Computed values

reaction Ti(CH3)(NH3)Cp2* → Ti(CH3)Cp2* + NH3* on N/Ti-terminated TiN(100) by r2SCAN+rVV10//rev-vdW-DF2 (remark: the same calculation in rev-vdW-DF2 missed its lab check) → energy barrier for the surface reaction from the adsorbed initial state 0.30 eV
bare Ru(0001) slab, surface Ru atom (bonded to H and 9 Ru, and to Al of the adsorbate; level with the adsorbate-free surface's top heavy atom; one of 3 alike) beside intact adsorbed AlH3(NMe3), coverage = 0.99/nm2 by r2SCAN on r2SCAN+rVV10 geometries → ground-state Bader charge of Ru -0.24 e, Ru Bader charge (core-hole state, incl. hole charge) -0.50 e
InAl3P4 (space group P-43m), Sb on In's site, an ordered alloy by r2SCAN → no. of unpaired electrons for defect charge +2 0.0, no. of unpaired electrons for defect charge +1 1, no. of unpaired electrons for defect charge 0 0.0, no. of unpaired electrons for defect charge -1 1, m$_{loc}$(Sb), q = +1, PAW-sphere projection 0.09 Bohr magnetons, m$_{loc}$(Sb), q = -1, PAW-sphere projection 0.18 Bohr magnetons
hydroxylated hexagonal La$_2$O$_3$(0001) (10.0 OH/nm²), surface O atom (bonded to H and 2 La, and to Hf of the adsorbate; 0.2 Å above the adsorbate-free surface's top heavy atom) beside the adsorbed product of the step O-Hf(NEtMe)3* + H2O → O-Hf(NEtMe)2(OH)* + HNEtMe (earlier: Hf(NEtMe)4 binds at O-H and loses NEtMe as HNEtMe), coverage = 0.83/nm2 by r2SCAN+rVV10 (remark: one of several forms of this termination; the surface is metastable, as it has a lower form; the product may have lower forms) → bond length d(O-H) 0.96 angstrom, smallest bond length d(O–La) 2.63 angstrom, longest O-La bond distance 2.68 angstrom, O–Hf(ads) bond length 2.13 angstrom
SiH$_2$Cl$_2$ adsorbate on NH$_2$/NH-terminated β-Si$_3$N$_4$(10$\bar{1}$0) (4.5 NH$_2$ nm⁻², 4.5 NH nm⁻²), associative (non-dissociative) adsorption at 0.76 nm⁻² by r2SCAN+rVV10 → surface distortion energy 1.11 eV, adsorbate strain energy (distortion/interaction analysis) 2.39 eV, interaction energy of the deformed adsorbate and surface -4.41 eV, non-local dispersion part of the adsorption energy -0.37 eV, ΔZPVE upon adsorption 0.08 eV, highest harmonic vibrational frequency of the adsorbate 2383 cm^-1
reaction SiH3N(CH3)2* → N(CH3)2* + SiH3* on Ni-terminated δ-Ni2Si(100) (axes b < a < c) precovered with 5.7 CO per nm², surface cell area 1.05 nm² by r2SCAN+rVV10//rev-vdW-DF2 (remark: the same calculation in rev-vdW-DF2 missed its lab check on clean surfaces' barriers; the layer rearranges into a higher form than its reference, and a lower one may exist; only an estimate, as no saddle converged) → E$_{TS}$ relative to the gas-phase reactant -1.06 eV, transition-state energy relative to that on the clean surface, both referenced to the gas phase 0.56 eV
2H-WS$_2$ (space group P6$_3$/mmc, No. 194), C$_{S}$–V$_{S}$ center, 2H stacking, experimental cell dimensions, defect charge 0, trigonal C3v configuration by HSE06 → average C–W bond length over 3 bonds to the defect C 1.962 angstrom
sublimation La2(OtBu)2(C5H5)4(s) → La2(OtBu)2(C5H5)4(g), hypothetical P21/c molecular crystal with 2 formula units in the primitive cell, packing taken from the Er analog by rev-vdW-DF2 (remark: this method missed its lab check on differences between like compounds; this functional's sublimation energies depend on the pseudopotentials) → static-lattice sublimation energy 172.0 kJ mol⁻¹, Δ$_{sub}$H at 298 K 167.1 kJ mol⁻¹, crystal dissociation energy into unrelaxed monomers 177.3 kJ mol⁻¹, single-molecule energy change on optimisation in vacuo from the solid-state geometry -5.4 kJ mol⁻¹
Be-doped polar orthorhombic HfO$_2$ (Pca2₁) with Be on 3.12% of cation sites and charge-compensating vacancies on 1.56% of O sites, +2% biaxially strained (001) film, disorder represented by a single Hf$_{31}$BeO$_{63}$ SQS, concerted polarization flip via Pbcm as the oxygens pass between cations from one side of their plane to the other by LDA (remark: the same calculation in r2SCAN+rVV10 missed its lab check; real films switch at far lower fields) → intrinsic E$_c$ from the steepest slope of the path (forward) 26.8 MV/cm, homogeneous-switching coercive field from the path's steepest slope, backward 15.2 MV/cm
amorphous indium gallium zinc oxide with an atomic ratio of In:Ga:Zn = 1:3:6, O atom (neighbours Zn at 1.90 Å (which has 4 O), Zn at 1.93 Å (4 O), Zn at 2.06 Å (4 O), Ga at 2.06 Å (5 O); 3.17 Å from the defect) at interstitial H (charge -1; as H on metal; nearest metals Zn at 1.7 Å, Zn at 1.9 Å, Zn at 2.0 Å, Zn at 3.1 Å and Zn at 3.4 Å) by HSE06 ΔSCF on r2SCAN geometries (remark: not checked against measurements; a learned potential made the glass; usually not the lowest form at this charge; includes a lasting rearrangement of the glass; without the cell's charged background, about 0.2 eV higher per unit of positive charge) → oxygen 1s core-level binding energy minus its mean value in the film without defects -0.27 eV
bare θ-TaN(0001), ending in Ta, Ru atom (bonded to 3 Ta of the surface) of reacted RuO4 (split into Ru (on Ta) and 4 × O (on Ta)), coverage 1.12 per nm² by RPBE ΔSCF on r2SCAN+rVV10 geometries (remark: its lab check passed, but had no case like this; the surface is metastable, as it has a lower form; its calibration, in a metal, may not carry over; other products may be lower; less sure for a transition metal in a compound) → E$_B$(Ru 3d5/2) (E$_F$ = 0, calibrated to one experimental line) 279.11 eV
Si, Pt$_{Si}$–O$_{i}$ center, spin-polarized, total moment 1 μB at charge state +1 and 0 μB at charge state 0 by DD-r2SCAN (remark: such values missed their lab check) → vertical optical emission energy, conduction band to defect, charge +1 before capture 0.92 eV, vertical excitation energy from the defect level to the CBM, initial charge state 0 1.14 eV, vertical absorption energy for exciting a valence band electron to the defect at charge +1 0.23 eV
CH$_3$OH* dissociation to CH$_3$O* + H* on I/Mo(321) with 6.3 I atoms/nm², surface cell area 1.11 nm² by optB88-vdW//rev-vdW-DF2 (remark: the same calculation in rev-vdW-DF2 missed its lab check on clean surfaces' barriers; the layer rearranges into a higher form than its reference, and a lower one may exist) → energy barrier for the surface reaction from the adsorbed initial state 0.53 eV, E$_a$,rev (from separately adsorbed products) 1.73 eV, transition-state energy relative to that on the clean surface, both referenced to the gas phase 0.48 eV
reaction Si2Cl6* → 2 SiCl3* on Mo/Si-terminated tetragonal MoSi2(110) by harmonic transition-state theory on rev-vdW-DF2 (remark: this method missed its lab check on barriers; the barrier may be too low, as DFT didn't follow the whole path; it probably has a faster way to split) → log10 k$_{fwd}$ (s⁻¹) at 200 °C 10.2, log10 k$_{fwd}$ (s⁻¹) at 300 °C 10.6, log10 k$_{fwd}$ (s⁻¹) at 400 °C 10.9, log10 of the reverse reaction rate per site in s⁻¹ at unit coverages and 300 °C 0.3, base-10 logarithm of the reactive sticking coefficient at 300 °C 0.0
gas-phase dissociative electron attachment e⁻ + SbCl2(OiPr) → SbCl2⁻ + OiPr by CCSD(T)//ωB97X-D3(BJ) (remark: not checked against measurements; a ground state's spin is unsure) → 0 K thermochemical limit for the reaction 1.45 eV
hexagonal Al1 C1 V2 (space group P6$_3$/mmc, No. 194), Mₙ₊₁AXₙ (MAX) phase by PBEsol → cell parameter a 2.879 angstrom, unit-cell edge length c 13.030 angstrom [experiment: a = 2.91, c = 13.19 Å (MAX phase)]
protolytic elimination of HCl from GeCl$_2$(OCH$_3$)$_2$ + CH$_3$OH to form GeCl(OCH$_3$)$_3$ in the gas phase by PBE0-D3(BJ)//ωB97X-D3(BJ) (remark: the same calculation in ωB97M-V missed its lab check on activation energies) → enthalpy of the singlet transition state relative to the separated reactants at 298 K 50.1 kJ mol⁻¹
amorphous SiO$_2$ with 4.1×10¹⁴ F atoms/cm², etch step (*O)SiF3 + F(g) → *O• + SiF4(g) (F• breaking the last Si-O back bond, from the Si side; once the site has reacted with 2 HF), initial Si site coordination: 3 F at 1.56/1.57/1.57 Å + 1 O at 1.60 Å, A$_{cell}$ = 1.45 nm² by RPBE//r2SCAN+rVV10 (remark: r2SCAN+rVV10 missed its lab check on barriers; no saddle was found; one patch of a glass that a learned potential made; one site of one small amorphous model; semilocal DFT tends to lower or remove radicals' barriers; the surface is metastable, as it has a lower form) → overall activation barrier including product desorption (maximum energy increase from any state to a subsequent one) 0.00 eV
product complex of the gas-phase abstraction Ru(CH3)Cp(CO)2 + O → Ru(CH2)Cp(CO)2 + OH, spin triplet by r2SCAN-D4//ωB97X-D3(BJ) (remark: not checked against measurements) → enthalpy relative to the separated reactants at 298 K -71.6 kJ mol⁻¹
amorphous In-Ga oxide (In:Ga = 1:5), O atom (of a hydroxyl; neighbours Ga at 1.84 Å (which has 4 O), In at 2.15 Å (6 O); H at 0.987 Å; 0.99 Å from the defect) at interstitial H (charge +1; as a hydroxyl; nearest metals Ga at 2.2 Å, Ga at 2.5 Å, In at 2.6 Å, Ga at 2.8 Å and Ga at 3.0 Å) by LAK ΔSCF on r2SCAN geometries (remark: a learned potential made the glass; without the cell's charged background, about 0.2 eV higher per unit of positive charge) → oxygen 1s core-level binding energy minus its mean value in the film without defects 1.53 eV
am-InGaZnO$_4$, O atom (bonded to 1 In and 2 Ga; 3.76 Å from the defect) at an O vacancy with one H 2.7 Å away (charge -1; as H on metal; the missing O was bonded to 1 In and 2 Zn; the metals nearest to the vacant site are Zn at 1.2 Å, Zn at 1.8 Å, In at 2.3 Å, Ga at 2.9 Å and Ga at 2.9 Å) by HSE06 on r2SCAN geometries (remark: such values missed their lab check; a learned potential made the glass; metals trap two of the electrons, and in HSE06 such forms are almost never as stable as charge +1) → C_Q (e²qQ/h) of ¹⁷O 4.82 MHz
the aqueous cleavage of the Si-N bond of Si(NHSiH3)(OH)2-NHSiH3 (a cluster model of silicon nitride) by HF2⁻ with NH4⁺, 3 further explicit waters, etchant at 1 mol/L, its parts already together, associative path by ωB97M-V/SMD//B3LYP-D4 (remark: this method missed its lab check; ωB97M-V's Si-N barriers are far below those from measured etch rates) → free energy of activation ΔG$_{act}$ (25 °C, max. rise from reactants or any prior minimum) 48.8 kJ mol⁻¹, lg(k/s⁻¹) per bond from Eyring theory at 25 °C and c(preassociated etchant) = 1 mol/L 4.2
metal-ferroelectric-metal stack of (001)-oriented Pca2_1 Hf$_{0.5}$Zr$_{0.5}$O$_2$ and Si-terminated CoSi$_2$(001) at zero bias, 8 cation planes thick, ordered alloy, fluorite-type CoSi2 strained to fit the film, abrupt single-domain model, polarization counted from cubic fluorite, with 1/2 H added for each outermost cation at its top interface, polarized toward the top interface by PBEsol on r2SCAN+rVV10 geometries (remark: not checked against measurements; the electrode is strained by up to 5.1%; includes any change in the interface's reconstruction) → interface hydrogenation energy with respect to the stoichiometric interface and H$_2$ at 0 K, with no corrections applied 0.35 eV per H added
4H-SiC, pair made of vanadium substituting for Si and H in an interstitial position, Si_h site, net magnetic moment 2 μB at q = 0 and 1 μB at q = -1, not the lowest-energy form but a metastable one at q = 0 by HSE06 + one-dimensional multiphonon theory (remark: a lower electronic state was found; one vibration describes it poorly; such values missed their lab check badly, and real capture can be far faster) → σ$_n$ (direct multiphonon, 300 K, q = 0) 8.2e-16 cm², σ$_n$ (direct multiphonon, 150 K, q = 0) 9.6e-17 cm², σ$_n$ (direct multiphonon, 450 K, q = 0) 2.1e-15 cm², electron capture coefficient C$_n$ at 300 K by direct multiphonon capture, initial charge state 0 1.6e-08 cm³/s, activation energy of the electron capture cross-section near 300 K, charge state 0 0.08 eV
gas-phase dissociation In(NH2)(NHtBu)2 → In(NH2)(NHtBu) + NHtBu by r2SCAN-D4//ωB97X-D3(BJ) (remark: not checked against measurements) → bond cleavage energy at 0 K 2.49 eV
gas-phase dissociative electron attachment e⁻ + Y(NH2)(NMe2)2 → Y(NH2)(NMe2)⁻ + NMe2 by ωB97M-V//ωB97X-D3(BJ) (remark: not checked against measurements) → 0 K thermochemical limit for the reaction 2.86 eV
gas-phase ligand exchange GeH4 + Al(N(CH3)2)3 → GeH3N(CH3)2 + AlH(N(CH3)2)2 by PW6B95-D3(BJ)//ωB97X-D3(BJ) (remark: not checked against measurements; the saddle lies below the separated products) → enthalpy of the singlet transition state relative to the separated reactants at 298 K 46.1 kJ mol⁻¹
amorphous In-Ga oxide (In:Ga = 3:1), In atom (bonded to 5 O; to 6 O without the defect; 3.20 Å from the defect) at interstitial H (charge +1; as a hydroxyl; nearest metals Ga at 2.5 Å, In at 2.5 Å, In at 2.6 Å, In at 2.6 Å and In at 3.1 Å) by r2SCAN (remark: such values missed their lab check, which had only other elements; a learned potential made the glass) → QCC C_Q for In-115 345 MHz, asymmetry η$_Q$ of the quadrupole coupling tensor 0.44
La$_2$Si$_2$O$_7$ in non-crystalline form, reaction Si-O + CH3OH → Si-OCH3 + H-O of one molecule with one Si-O bond, pre-reaction complex at a representative 1.66 Å Si–O bond, attacked Si coordinated by 4 O, leaving O by 2 Si at 118° to that bond by r2SCAN+rVV10 (remark: a learned potential made the glass; other bonds change too) → net Bader charge of the silicon atom under attack 3.22 e, atoms-in-molecules (AIM) net charge of the leaving oxygen -1.64 e, partial charge (Bader) on the molecule's O -1.20 e, QTAIM charge of the transferred H atom 0.62 e
amorphous Ga-Zn oxide (Ga:Zn = 5:1), O atom (bonded to 3 Ga; 3.85 Å from the defect) at an O vacancy with one H 3.9 Å away (charge +1; as H on metal; the missing O was bonded to 3 Ga; the metals nearest to the vacant site are Ga at 1.8 Å, Ga at 2.1 Å, Ga at 2.4 Å, Ga at 2.9 Å and Ga at 3.2 Å) by LAK on r2SCAN geometries (remark: such values missed their lab check; a learned potential made the glass) → C_Q (e²qQ/h) of ¹⁷O 4.86 MHz
reaction Al(hfac)* → Al* + hfac* on Al/Cu-terminated θ-CuAl2(101), hfac: hexafluoroacetylacetonate by RPBE//rev-vdW-DF2 (remark: a much lower path may exist) → energy barrier for the surface reaction from the adsorbed initial state 1.00 eV
As1 Ga1, point defect Cl$_{As}$, spin-polarized, total moment 1 μB at charge state +1 and 0 μB at charge state 0 by r2SCAN (remark: one charge is never the lowest (negative U); one vibration describes it poorly; from an extrapolated curve; such values missed their lab check) → Huang–Rhys factor in charge state +1, starting from the geometry of charge state 0 100, Huang–Rhys factor in charge state 0, starting from the geometry of charge state +1 36